r2SCAN+rVV10 predicts that Cs4In3AlSi2P8 (space group P222) has a heat of formation of -0.51 eV/atom. r2SCAN+rVV10 gives Li2HgCl4 (space group Fd-3m) a heat of formation of -1.55 eV/atom. r2SCAN+rVV10 predicts that Cs2Sr3Ti4O11F2 (space group Fmm2) has a heat of formation of -3.39 eV/atom. rev-vdW-DF2 predicts that AgGa6Br6Cl5 (space group P1) has a heat of formation of -0.81 eV/atom. r2SCAN predicts that Cu3Ga4Al7O18 (space group C2/m) has a heat of formation of -2.50 eV/atom. r2SCAN gives Chevrel-phase LaMo6S8 a heat of formation of -1.12 eV/atom. r2SCAN+U gives Tl3Mo4O12 (space group R-3) a heat of formation of -1.76 eV/atom. r2SCAN predicts that KHf5Se8 (space group C2/m) has a heat of formation of -1.47 eV/atom. r2SCAN predicts that CdBeTe2 (space group I-42d) has a heat of formation of -0.49 eV/atom. r2SCAN+rVV10 predicts that Li3Cd28VSe32 (space group R3) has a heat of formation of -0.75 eV/atom. r2SCAN gives Hf3Au2B4 (space group P-3m1) a heat of formation of -0.81 eV/atom. HSE06 gives Cd3TeSe2 (space group Imm2) a heat of formation of -0.69 eV/atom. HSE06 predicts that CaScAl3O7 (space group P2_1/c) has a heat of formation of -3.25 eV/atom. PBEsol gives CsLi17Nb18O36 (space group P-3) a heat of formation of -2.45 eV/atom. r2SCAN+rVV10 predicts that La6Si2O3N6 (space group P-1) has a heat of formation of -2.18 eV/atom. HSE06 gives MgSn3O7 (space group P-1) a heat of formation of -1.85 eV/atom. HSE06+D3 predicts that Li2HfCl6 (space group R-3) has a heat of formation of -2.10 eV/atom. r2SCAN+rVV10 gives Cs2La4Te5 (space group P-3m1) a heat of formation of -1.64 eV/atom. r2SCAN gives KTh2Te3 (space group P-3m1) a heat of formation of -1.38 eV/atom. r2SCAN+rVV10 gives NaSbO2(OH)2 (space group C2/c) a heat of formation of -1.54 eV/atom. r2SCAN+U predicts that NiAl2GeO6 (space group R3) has a heat of formation of -2.51 eV/atom. r2SCAN gives Zn3PdO4 (space group P4_2/mmc) a heat of formation of -1.34 eV/atom. r2SCAN gives C15 NbCo2 (space group Fd-3m) a heat of formation of -0.07 eV/atom. Measurements on it find a formation enthalpy of -13.7 kcal/mol (298 K). r2SCAN+rVV10 gives NbW2Se2S3Cl (space group Pm) a heat of formation of -0.99 eV/atom.